Compound  Symmetry  Functional  Result  lab value
lanthana  R-3  HSE  computed smallest direct gap 5.196 eV  La2O3 (C-form, Ia-3): optical gap = 5.6 eV (film, onset of strong absorption, UV absorption edge)
CaAg2Se2  P-3m1  GGA-PBEsol  elastic Debye temperature 234.7 K  -